{"formula": "RhPtAl2", "sg": "#123", "xc": "SevenNet-l3i5 (machine-learned potential)", "remark": "without LO-TO splitting", "highest Γ-point phonon frequency [cm-1]": 382}
{"formula": "CoPdSi2", "sg": "P21", "xc": "PET-OMat-S (machine-learned potential)", "remark": "without LO-TO splitting", "highest Γ-point phonon frequency [cm-1]": 353}